Calculated properties

Zr5ZnSb3 (P63/mcm) by DFT-r2SCAN → mass density 7.80 g/cc, decomposition energy (negative if stable) -65 meV/atom, cohesive energy 4.99 eV atom⁻¹, N(EF) 0.42 per eV per atom
orthorhombic BaCN2 (Pnma, orthorhombic) by DFT-HSE06 → computed min. direct gap 4.58 eV
tetragonal AuRaH2 (I4/mcm, tetragonal) by isotropic Eliashberg theory in PBEsol → isotropic Migdal–Eliashberg critical temperature 3.7 K
AgPbBiSe3 (P3m1) by r2SCAN, of the electrons alone, at long wavelengths → birefringence Δn 0.272, index of refraction 4.311
In3Pb (R-3m) by PBEsol with the coupling to phonons → linear specific heat coefficient 9.48 mJ/(mol K²)
hexagonal YLiSi (P-6m2, hexagonal) by DFT-r2SCAN → E_f -0.5 eV atom⁻¹
rhombohedral Th3N4 (R-3m, rhombohedral) by DFT-r2SCAN → mass density 10.50 g/cc, cohesive energy 7.12 eV atom⁻¹ [expt.: density 10.5 g/cm³ (rhombohedral, theoretical (full) density)]
VNiSb (F-43m) by DFT-r2SCAN → magnetic moment 0.7 μB per atom
SrHg2Sb (Cmcm) by DFT-r2SCAN → magnetic moment 0.0 μB per atom
rhombohedral AuCsF6 (R-3, rhombohedral) by r2SCAN+rVV10 → mass density 5.49 g/cc, decomposition energy (negative if stable) -155 meV/atom, cohesive energy 2.99 eV atom⁻¹
cubic Pd3LaB (Pm-3m, cubic) by DFT-r2SCAN → mass density 9.20 g/cc, decomposition energy (negative if stable) 174 meV/atom, cohesive energy 5.04 eV atom⁻¹, N(EF) 0.79 per eV per atom
BaBiI (P4/nmm) by rev-vdW-DF2 → E_f -1.3 eV atom⁻¹